Mn adatom on Os(0001); r²SCAN+rVV10; distance to the closest Os atom at the energetically most favorable site 2.56 Å; perpendicular height over the clean surface's highest atom, in the most favorable site 1.99 Å; Bader charge at the most stable site 0.68 e; magnitude of the adatom's Hirshfeld magnetic moment (spin only) at the lowest-energy site 4.31 μB; hcp-hollow energy minus fcc-hollow energy -0.152 eV